First-principles data

Compound; Space group; System; Functional; Calculated band gap [eV]; expt.
hafnium oxide (HfO2); No. 137; (100) facet, film thickness 3.6 Å; GGA-PBE; 4.1; bulk HfO2 (phase not stated): band gap 5.68 eV
Sn2CGe; R3m; (11-20) surface, 7.8 Å film; GGA-PBE; 0.2; -
NbSiC2; R3m; (11-20) surface, 9.6 Å film; r2SCAN meta-GGA; 0.0; -
V; Im-3m; (110) surface, 12.7 Å film; GGA-PBEsol; 0.0; bulk V (Im-3m): band gap 0 eV (a metal, no gap)
IrPd3; P-3m1; (10-10) surface, 7.0 Å film; GGA-PBEsol; 0.0; -
Cd2P2O7; C2/m; -; PBE0; 5.4; -
Pb2STe; No. 166; -; HSEsol; 0.9; -
(11-20) Al2PAs surface; No. 160; film thickness 7.9 Å; HSE03; 1.7; -